Task: estimate the rev-vdW-DF2 result for the dissociation of CH$_{3}$I* into CH$_{3}$* and I* on the Si-terminated HfSi(210) surface (lattice parameters b < c < a).
Answer: C-I bond length in the transition state (breaking bond) 2.64 angstrom, modulus of the imaginary harmonic frequency of the transition structure on a rigid slab 321 cm⁻¹, Bader charge on the adsorbate in the transition state (net) -0.37 e and ΔZPE‡ (forward) -0.06 eV